When KCuUTe3 in Cmcm is calculated with HSE06 hybrid DFT, the computed minimum direct band gap is 1.73 eV.

We ran HSE06 hybrid DFT on monoclinic Pb2In(PO4)(P2O7) in P21/c and found that its computed minimum direct band gap is 5.80 eV, its computed E_gap with SO coupling is 5.33 eV and its computed lowest direct energy gap with spin–orbit effects is 5.36 eV.

When rhombohedral Ca3SnBr8 in R-3m is calculated with HSE06 hybrid DFT, the computed minimum direct band gap is 3.27 eV, the computed E_gap with SO coupling is 2.99 eV and the computed lowest direct energy gap with spin–orbit effects is 3.19 eV.

When Rb3KTl2Cl6 in C2/m is calculated with HSE06 hybrid DFT, the computed minimum direct band gap is 4.91 eV, the computed E_gap with SO coupling is 4.70 eV and the computed lowest direct energy gap with spin–orbit effects is 4.70 eV.

When TlAcFe2O6 in Imm2 is calculated with HSE06 hybrid DFT, the computed minimum direct band gap is 2.25 eV and the computed E_gap with SO coupling is 1.74 eV.

When tetragonal MgBeH4 in I41/amd is calculated with r2SCAN meta-GGA, the computed minimum direct band gap is 5.23 eV.

We ran HSE06 hybrid DFT on rhombohedral Ba3GeO5 in R3m and found that its computed minimum direct band gap is 4.10 eV and its computed E_gap with SO coupling is 4.09 eV.

When orthorhombic TeOF2 in Pnna is calculated with HSE06 hybrid DFT, the computed minimum direct band gap is 4.43 eV, the computed E_gap with SO coupling is 4.34 eV and the computed lowest direct energy gap with spin–orbit effects is 4.34 eV.

We ran HSE06 hybrid DFT on orthorhombic Ga(NH3)F3 in Aem2 and found that its computed minimum direct band gap is 7.77 eV and its computed E_gap with SO coupling is 7.68 eV.

When trigonal RbPuCl6 in P-31c is calculated with HSE06 hybrid DFT, the computed minimum direct band gap is 2.37 eV.

We ran r2SCAN meta-GGA on monoclinic Ba2SrWO6 in P21/c and found that its computed minimum direct band gap is 3.47 eV and its computed E_gap with SO coupling is 3.36 eV.

When monoclinic KNaTlCl3 in P21/m is calculated with r²SCAN+rVV10, the computed minimum direct band gap is 4.24 eV and the computed E_gap with SO coupling is 4.02 eV.